Calculated properties

ordered Hf₃In₀.₇₅Al₀.₂₅ (P4/mmm) was studied in r2SCAN meta-GGA, where its bare conduction-electron plasma energy Ep equals 3.20 eV, its smallest principal value of unscreened ħω_p equals 3.07 eV, its lowest bulk plasmon energy equals 14.63 eV, its Q_LSP (−ε′/ε″) at 633 nm equals 0.33, its solar energy absorption of an opaque layer equals 38 % and its daylight transmittance of a 10 nm film equals 21 %.
CaIn₂Ge (P4/mmm) was studied in r2SCAN meta-GGA, where its absorption cross section per unit volume of a small sphere in water from 400 to 700 nm equals 11 μm²/μm³ and its absorption cross section per unit volume of a small sphere in water from 700 to 1350 nm equals 2.7 μm²/μm³.
AgInS₂ (silver indium disulfide) (R-3m) was studied in r2SCAN meta-GGA, where its mean atoms-in-molecules (AIM) charge on Ag equals 0.36 e, its mean atoms-in-molecules (AIM) charge on In equals 1.46 e and its mean atoms-in-molecules (AIM) charge on S equals -0.91 e.
MgAgGa₂ (P4/mmm) was studied in r2SCAN meta-GGA (remark: metallic, and in good metals electrons carry most of the heat), where its B/G equals 4.26, its longitudinal wave speed cL equals 3.77 km s⁻¹, its transverse sound velocity equals 1.59 km s⁻¹, its average acoustic velocity equals 1.80 km s⁻¹, its Debye temperature (ΘD) equals 207 K and its theoretical minimum κL equals 0.58 W/(m·K).
Within r2SCAN meta-GGA, NbVAs (Pnma) is found to have an unsigned quadrupole coupling constant (QCC) of V of 3.15 MHz, a V NQR frequency ν_NQR (highest line) of 0.642 MHz, a main component Vzz of the EFG tensor at As of 4.35 ×10²¹ V/m², an EFG asymmetry parameter η at the As site of 0.40, an unsigned quadrupole coupling constant (QCC) of As of 32.7 MHz and an As NQR frequency ν_NQR (highest line) of 16.8 MHz.
Pd₅Ga₃ (Pbam) was studied in r2SCAN meta-GGA, where its bulk modulus K equals 162 GPa.
Within r2SCAN meta-GGA, Cr4Al13Si4 (F-43m) is found to have an electronic density of states at the Fermi level N(EF) of 0.18 per eV per atom.
CaMn₆P₄ (P-6m2) was studied in r2SCAN meta-GGA, where its (ρλ)_max (worst transport axis) equals 35.3 ×10⁻¹⁶ Ω m² and its charge-current spin polarization Pj equals 6 %.